Computed values

formula; space group; functional; result; lab value
rhodium copper hydride (RhCu3H); Imma, #74; r²SCAN; "mass per unit volume 9.53 g/cm^3; formation energy with respect to competing phases -6 meV atom⁻¹; atomization energy per atom 3.91 eV/atom; electronic density of states at the Fermi level N(E_F) 0.44 per eV per atom"; -
Ti-W-Pd compound TiWPd6; P63/mmc, #194; r²SCAN; "mass per unit volume 12.19 g/cm^3; formation energy with respect to competing phases 95 meV atom⁻¹; atomization energy per atom 4.95 eV/atom; electronic density of states at the Fermi level N(E_F) 0.70 per eV per atom"; -
copper molybdenum oxide (Cu2Mo4O13); P-1, #2; r²SCAN; "mass per unit volume 4.32 g/cm^3; formation energy with respect to competing phases 37 meV atom⁻¹; atomization energy per atom 5.34 eV/atom"; -
indium zirconium nitride (InZr2N2); P4/nmm, #129; HSEsol; "mass per unit volume 7.02 g/cm^3; formation energy with respect to competing phases 144 meV atom⁻¹"; -
La3AsS2; I4/mmm, #139; r²SCAN; "mass per unit volume 5.70 g/cm^3; formation energy with respect to competing phases 12 meV atom⁻¹; atomization energy per atom 5.67 eV/atom; electronic density of states at the Fermi level N(E_F) 0.44 per eV per atom"; -
Y2GaSbSe; R-3m, #166; r²SCAN; "mass per unit volume 5.30 g/cm^3; formation energy with respect to competing phases 153 meV atom⁻¹; electronic density of states at the Fermi level N(E_F) 0.25 per eV per atom"; -
copper vanadium oxide (CuVO3); Pnma, #62; r²SCAN; "mass per unit volume 4.27 g/cm^3; formation energy with respect to competing phases 59 meV atom⁻¹; atomization energy per atom 5.28 eV/atom"; -
nickel gold nitride (Ni3AuN); P63/mmc, #194; r²SCAN; "mass per unit volume 11.56 g/cm^3; formation energy with respect to competing phases 101 meV atom⁻¹; atomization energy per atom 4.38 eV/atom; electronic density of states at the Fermi level N(E_F) 0.89 per eV per atom"; -
Nb3O7F; Cmmm, #65; r²SCAN+rVV10; "mass per unit volume 5.15 g/cm^3; formation energy with respect to competing phases 13 meV atom⁻¹; atomization energy per atom 6.73 eV/atom"; Nb3O7F (orthorhombic, Cmmm): density 4.37 g/cm³ (calculated from X-ray cell)
Ni-Ir-Sn compound Ni8Ir18Sn; Immm, #71; r²SCAN; "mass per unit volume 18.61 g/cm^3; formation energy with respect to competing phases 70 meV atom⁻¹; atomization energy per atom 6.21 eV/atom; electronic density of states at the Fermi level N(E_F) 1.05 per eV per atom"; -
Re3B4; P-3m1; r²SCAN; "mass per unit volume 14.46 g/cm^3; formation energy with respect to competing phases -1 meV atom⁻¹; atomization energy per atom 7.18 eV/atom; electronic density of states at the Fermi level N(E_F) 0.28 per eV per atom"; -
lithium aluminum carbide (LiAlC); Pnma, #62; r²SCAN+rVV10; "mass per unit volume 2.55 g/cm^3; formation energy with respect to competing phases -64 meV atom⁻¹; atomization energy per atom 4.59 eV/atom"; -